Simulation summary

| Compound | Space group | System | Theory | Remark | E_form [eV] |
|---|---|---|---|---|---|
| CaY3Zr2N6 | C2/m | neutral nitrogen vacancy (next to 2 Ca, 3 Y and 1 Zr), 36-atom cell, from the pure elements | PBEsol | - | 3.38 |
| SrLaRu2Ge2 | P4mm | neutral Ru vacancy, 24-atom cell, from the pure elements | r²SCAN+SOC | doubtful: it includes the strain energy of another functional's geometry | 1.27 |
| In4AlSb5 | I-4 | neutral In interstitial, 40-atom cell, from the pure elements | r2SCAN | doubtful | 1.80 |
| InGa6P5As2 | R3m | neutral gallium vacancy (site 1 of 6), 42-atom cell, from the pure elements | r2SCAN | - | 4.67 |
| Nb2AuC | R-3m | neutral niobium vacancy, 28-atom cell, from the pure elements | PET-OMAD-S (machine-learned potential) | - | 3.91 |
| Y2Ni4AlSi3 | P-4m2 | neutral Si vacancy (4-fold site), 30-atom cell, from the pure elements | MACE-MPA-0 (machine-learned potential) | - | 2.99 |
| LaNiGeN | P4/nmm | neutral Ni-on-Ge antisite, 32-atom cell, from the pure elements | r²SCAN+rVV10 | - | 1.67 |
| K2Pb2O3 | I213 | neutral potassium vacancy, 28-atom cell, from the pure elements | PBEsol | - | 3.07 |
| Cd5S3Se2 | Immm | neutral selenium vacancy, 30-atom cell, from the pure elements | r2SCAN | - | 2.56 |
| ZrTiPt2Si2 | P-4m2 | neutral silicon vacancy (site 2 of 2), 48-atom cell, from the pure elements | HSE06 | - | 4.47 |
| CaAu7 | Fm-3m | neutral gold vacancy (next to 12 Au), 32-atom cell, Au-rich | HSE06 | doubtful: it includes the strain energy of another functional's geometry | 0.87 |
| BaYMn4P4 | P4/mmm | neutral phosphorus vacancy (4-fold site), 40-atom cell, from the pure elements | HSE06 | doubtful: it includes the strain energy of another functional's geometry | 1.93 |
| Li5Tl2 | R-3m | neutral lithium vacancy (site 1 of 3), 28-atom cell, Li-rich | MACE-MPA-0 (machine-learned potential) | - | 0.71 |
| Ba3Zr2TiO9 | P-3m1 | neutral Ba interstitial, 30-atom cell, from the pure elements | LDA | doubtful: it includes the strain energy of another functional's geometry | 5.77 |
| Hf3ZrC4 | Pm-3m | neutral hafnium vacancy, 32-atom cell, from the pure elements | mBEEF | doubtful: it includes the strain energy of another functional's geometry | 9.27 |
| TaSn3S2Se6 | P3m1 | neutral tantalum vacancy, 48-atom cell, from the pure elements | LDA | doubtful: it includes the strain energy of another functional's geometry | 2.86 |